Simulation summary

compound & symmetry & case & theory & result \\
\hline
NaTbSe₂ (sodium terbium selenide) & No. 166 & - & HSE06 & largest spin moment on one atom 5.905 μB \\
Ta₇NbC₈ (tantalum niobium carbide) & No. 10 & B substituting for C (B_C) (site 4 of 4), substituted fraction x = 1/16 & PET-OMAD-S (machine-learned potential) & substitution energy 0.12 eV \\
SnGe₃Si₁₂ & No. 8 & neutral Sn-on-Ge antisite (Sn_Ge) (site 3 of 3), 48-atom simulation cell & HSE06 & calculated widest gap near the Fermi level 0.427 eV; calculated gap between filled and empty levels 0.427 eV \\
Cr23C6-type Fe₂₃B₆ & No. 225 & - & PBEsol & spin polarisation near the Fermi level -4.59 %; largest spin moment on one atom 2.489 μB \\